Calculated properties

α-Si3N4, applied [0001]–[11-20] shear of +6.75%
functional: GGA-PBEsol
static dielectric constant: 8
experiment: unstrained Si3N4 (α, P31c): static permittivity 7.68 (CVD, at 35 GHz, density 3.15 g/cm3)

TiS in P-6m2, +1.5% shear strain between [1-100] and [0001]
functional: MACE-MPA-0 (machine-learned potential)
remark: without LO-TO splitting
highest zone-center phonon: 300 cm⁻¹